Computed values

Compound; Symmetry; Theory; Result
monoclinic Ra2NpO2(PO4)2; C2/m, no. 12; r2SCAN shifted to the HSE06 gap; "n_b(589 nm) 1.71; refractive index at 589 nm for light polarized almost perpendicular to the bc plane 1.72; index of refraction at 589 nm for light polarized 3° from the c-axis 1.77"
monoclinic Ba(IO3)F; P2_1/c, no. 14; r2SCAN+rVV10; "minimum I–O interatomic distance 1.82 Å; minimum Ba–F interatomic distance 2.61 Å"
monoclinic Y6As5Se; C2/m, no. 12; r2SCAN; mean imaginary dielectric constant ε₂ due to interband transitions at wavelengths of 800 to 2500 nm 0.17
triclinic TcHICl6; P1, no. 1; r2SCAN+rVV10; "hole mass m_h at 14 degrees from [01−1] 9.2 m_0; hole mass m_h at 22 degrees from [1−1−1] 19 m_0"
hexagonal ErIr3B2; P6/mmm, no. 191; r2SCAN; "unscreened Drude ħω_p 4.40 eV; lowest unscreened intraband plasma energy over electric-field directions 3.33 eV; lowest volume plasmon energy E_p 22.11 eV; α_s (opaque sample) 44 %; fraction of daylight transmitted by a 10-nm-thick film 23 %; width of the photon-energy range with hyperbolic dispersion 0.00 eV"
monoclinic MgCr3O9; Cc, no. 9; HSE06; calculated smallest direct gap 2.26 eV
orthorhombic LaRu2AsN; Cmcm, no. 63; r2SCAN; "electric field gradient (EFG) V_zz at lanthanum nuclei -2.12 ×10²¹ V/m²; EFG asymmetry parameter η at the La site 0.32; absolute value of the nuclear quadrupole coupling constant of lanthanum 10.5 MHz; highest pure quadrupole resonance frequency of lanthanum 2.24 MHz; electric field gradient (EFG) V_zz at ruthenium nuclei 3.36 ×10²¹ V/m²; EFG asymmetry parameter η at the Ru site 0.16"
tetragonal SrCeTi2O6; I-42m, no. 121; r2SCAN+U; "unscreened Drude ħω_p 2.58 eV; lowest unscreened intraband plasma energy over electric-field directions 2.44 eV; lowest volume plasmon energy E_p 1.28 eV; transparency bandwidth above the plasmon resonance 0.00 eV; α_s (opaque sample) 79 %; fraction of daylight transmitted by a 10-nm-thick film 92 %"